Computed values

1. hydroxylated monoclinic HfO2(-111), with 2.3 terminal OH and 2.3 bridging OH per nm², surface O atom (bonded to H and 3 Hf; donating an H bond to Cl; 1.1 Å below the adsorbate-free surface's top heavy atom) beside reacted SiMeCl3 (split into CH3Cl2Si (on Hf and O) and Cl (on Hf)), coverage 0.76 per nm²: PBEsol ΔSCF on r2SCAN+rVV10 geometries (remark: its lab check passed, but had no case like this; other products may be lower) core-level O 1s binding energy (from the vacuum level of the adsorbate-free surface, calibrated to one measured line) 536.87 eV, core-level O 1s binding-energy shift (relative to the substrate's own line) 1.52 eV